Calculated properties

Q: What does DFT-LDA give for an Al dopant on a Ga site (12-fold site) in Ga5PtU in P4/mmm, tetragonal (Al doping level: 20%) (remark: not the ground state)?
A: The density of states within about 0.4 eV of the Fermi level is 1.033 states/eV per atom, the spin polarisation near the Fermi level is 23.70 %, the net spin moment of the cell is 0.584 μB and the largest spin moment on one atom is 0.572 μB.